DFT results

CuCd2GaS4 (space group I-42m) / HSE / E_form -0.73 eV per atom
Na2Sb4O11 (space group R-3c) / HSE / E_form -1.48 eV per atom
MnCo intermetallic (space group Pm-3m) / r²SCAN / E_form -0.12 eV per atom
LaIrIn2 intermetallic (space group Cmcm) / r²SCAN / E_form -0.70 eV per atom
silver rhenium chloride (Ag2ReCl6) (space group R-3) / r2SCAN+rVV10 / E_form -0.83 eV per atom
Zr4CuP (space group P4/mcc) / GGA-PBEsol / E_form -0.63 eV per atom
Zn2PBr (space group I-42d) / HSE / E_form -0.58 eV per atom
molybdenum nickel silicide (Mo12NiSi3) (space group Fm-3) / r²SCAN / E_form -0.24 eV per atom
Zr3AlN (space group Cmcm) / r²SCAN / E_form -1.10 eV per atom
CsPN2 (space group Cmce) / r²SCAN / E_form -0.66 eV per atom
Ca3Ga4 (space group Immm) / r²SCAN / E_form -0.56 eV per atom
potassium nickel aluminum fluoride (KNiAlF6) (space group Imma) / r2SCAN+U / E_form -3.21 eV per atom
Dy4Se3 (space group R-3m) / r2SCAN+rVV10 / E_form -1.72 eV per atom
La2Bi2Ti3O12 (space group I4/mmm) / r2SCAN+rVV10 / E_form -3.06 eV per atom
BaHg2Sn2 intermetallic (space group C2/m) / r²SCAN / E_form -0.47 eV per atom
Zn3Ni3As4O16 (space group P2_1/c) / r2SCAN+U / E_form -1.47 eV per atom
RhCu2Ga7 intermetallic (space group P4/mnc) / r²SCAN / E_form -0.21 eV per atom
platinum selenide (Pt5Se2) (space group C2/c) / r²SCAN / E_form -0.04 eV per atom
NdNbO4 (space group C2/c) / r²SCAN / E_form -3.40 eV per atom
AuCu3-type Tl3Y (space group Pm-3m) / r²SCAN / E_form -0.30 eV per atom
Mn6AlSi (space group P4/mmm) / r²SCAN / E_form -0.23 eV per atom
FeLiPO4 (space group Pnma) / r2SCAN+U / E_form -2.36 eV per atom; vs experimental value: formation enthalpy = -1616 kJ/mol, or -2.393 eV/atom (triphylite, 298 K)
thallium lanthanum fluoride (TlLaF4) (space group Pnma) / HSE / E_form -3.49 eV per atom
4H-SnSe2 / optB86b-vdW / E_form -0.34 eV per atom; vs experimental value: SnSe2 (P-3m1): formation enthalpy = -124.7 kJ/mol, or -0.4308 eV/atom (298 K)